Calculated properties

formula  symmetry  case  functional  magnetic moment per atom [μB per atom]
AgRuF6  P-31c, no. 163  at 5 GPa  GGA-PBEsol  0.38
RaMnTeO6  P312  at 6 GPa  PBEsol+SOC  0.33